First-principles data

formula & functional & remark & E_a from the adsorbed reactant [eV] \\
\hline
*SiFN(CH3)2 → *SiN(CH3)2 + *F on TaSi2(10-12) (Si-terminated) & r2SCAN+rVV10//rev-vdW-DF2 & the same calculation in rev-vdW-DF2 missed its lab check & 1.11 \\